First-principles data

formula & symmetry & measured & method & result \\
\hline
SrY2Se4 & Pnma, no. 62 & density = 5 g/cm³ (CaFe2O4 type, X-ray density) & r²SCAN+rVV10 & crystal density 5.00 g/cc; E_hull (compound itself excluded from the hull) -34 meV atom⁻¹; atomization energy per atom 5.34 eV atom⁻¹ \\
Rb2Cd2Si2O7 & P-31m & - & r²SCAN+rVV10 & V/N 13.3 Å3/atom \\